r2SCAN+U predicts that BaMoO4 (barium molybdate) (P21/c) (temperature: 400) has a κ_ph ∥ c (400 K, BTE, r2SCAN with Hubbard U) of 0.78 W/mK.